Q: What does r²SCAN+D3(BJ) give for a 2D form of GaSF (Pnnm, no. 58) (2-layer-thick film)?
A: The average electron effective mass is 0.33 m_e.

Q: What does r²SCAN give for the (100) surface of Ba2CdBi2 (Cmc21) (7.5 Å film)?
A: The E_vac − E_VBM is 3.6 eV.

Q: What does TM give for Fe2TlSe2 (I4/mmm, no. 139)?
A: The net spin moment is 1.1 Bohr magnetons per atom.

Task: estimate the r²SCAN result for the point defect S_{O} (next to 1 Nb) in Mg3Nb2O8 (C2/m, no. 12) (1/16 substitution).
Answer: substitutional energy 3.6 eV

Task: estimate the MS-B86bl result for SrTaNO2 (I4cm, no. 108).
Answer: average electron effective mass 0.54 m_e

Q: What does r²SCAN give for Zr2Ti2NbN5 (R3m, no. 160)?
A: The unit cell dimension a is 3.118 Å and the lattice constant c is 38.33 Å.

Task: estimate the GGA-PBEsol result for the (10-11) surface of Ta7Ni6 (R-3m) (12.5 Å film).
Answer: electron work function 4.4 eV

Task: estimate the HSE result for the (100) surface of LaNiCuSi2 (I-4m2) (6.1 Å film).
Answer: calculated E_gap 0.0 eV

Q: What does WC give for the (010) ordered Cd0.75Zn0.25S0.5Se0.5 surface (Amm2, no. 38) (15.8 Å thick)?
A: The calculated lowest direct bandgap is 0.803 eV.

Task: estimate the HSE12 result for a 2D form of ReTe2 (P-1, no. 2) (2-layer-thick film).
Answer: EA 3.6 eV

Q: What does WC give for the (001) Sc2W2C3 surface (C2/m, no. 12) (10.3 Å thick) (remark: doubtful: it includes the strain energy of another functional's geometry)?
A: The specific surface energy is 2.4 J/m^2.

Task: estimate the GGA-PBEsol result for the point defect V_{Fe}^× in CrFe2Pt9 (P4/mmm, no. 123) (supercell size: 48 atoms, reference: pure elements) (remark: not the ground state).
Answer: E_form 1.0 eV